| Crystal | Symmetry | Method | Calculated smallest direct gap [eV] |
|---|---|---|---|
| Rb2PdAs2 | Cmcm | HSE06 | 1.78 |
| AgBiSn2Se4 | C2/m | HSE06 | 0.49 |
| CsGa4As3Se2 | P-4m2 | HSE06 | 1.53 |
| BeGa2S4 | Pc | HSE06 | 3.89 |